amorphous In-Ga oxide (In:Ga = 1:1), O atom (bonded to 1 In and 2 Ga; to 2 In and 2 Ga without the defect; 2.46 Å from the defect) at an O vacancy holding one H (charge +1; as H on metal; the missing O was bonded to 1 In and 2 Ga; nearest metals Ga at 1.9 Å, In at 2.3 Å, Ga at 2.8 Å, In at 3.5 Å and In at 3.6 Å)
functional: r2SCAN
remark: not checked against measurements; a learned potential made the glass; without the cell's charged background, about 0.2 eV higher per unit of positive charge; with the core hole its sign may differ
initial-state O 1s binding-energy shift (relative to its element's mean in the defect-free film): -0.06 eV
initial-state O 1s binding-energy shift (relative to the same atom without the defect): 0.05 eV